Calculated properties

zircon-type GdVO$_{4}$ was studied in DFT (PBE), where its maximum local spin moment equals 6.778 Bohr magnetons.
Within r2SCAN meta-GGA, monoclinic Mn1 Nb6 O21 Ti2 (No. 8) is found to have a maximum local spin moment of 2.830 Bohr magnetons.
tetragonal Co1 Ni6 O8 (No. 139) was studied in r2SCAN meta-GGA, where its maximum local spin moment equals 1.610 Bohr magnetons.
Within r2SCAN meta-GGA, V4Bi2O9 (Pbam) is found to have a maximum local spin moment of 1.940 Bohr magnetons.